Simulation summary

RPBE gives interstitial C at the Σ5 (310)[001] symmetric tilt grain boundary in θ-CuAl2 (solute coverage 1.1 atoms/nm²) (remark: not checked against measurements; may include another fault beside the boundary) a lowest segregation energy relative to the same kind of site in bulk CuAl₂ (negative if bound) of -0.24 eV.